* (1 0 0)-oriented HgAg₂SI₂ surface in Cmc2₁, orthorhombic, 13.6 Å thick film: r2SCAN+rVV10 theoretical minimum direct band gap 1.942 eV
* GaCu₂Y₃Mg₃ in P6̄2m, hexagonal, Li at the Mg position (LiMg), 1 of 9 replaced: r²SCAN density of states within about 0.4 eV of the Fermi energy 0.659 states/eV per atom
* ZrCrCN in R3m, rhombohedral: PBEsol+DMFT (remark: not the ground state) highest long-lived on-site d-electron moment in the paramagnetic (PM) phase 2.600 μB, max. d-shell μ_inst 2.956 μB
* ordered W₀.₂₅Mo₀.₇₅P₁.₅As₀.₅ in Cm, monoclinic: GGA-PBEsol density of states within about 0.4 eV of the Fermi energy 0.195 states/eV per atom, G_Hill 129.6 GPa, polycrystalline Young's modulus (Hill) 315.5 GPa, Hill-averaged Poisson ratio 0.217, polycrystalline longitudinal sound velocity 6.922 km s⁻¹, transverse wave speed c_T in a polycrystalline solid 4.162 km s⁻¹